RPBE gives the (010) surface of CaEu2Ag2 in Cmmm (remark: on the Ca side of (010), with the saddle 0.54 eV below the gas) a RPBE energy barrier for dissociative chemisorption of N2(g) of 0.00 eV.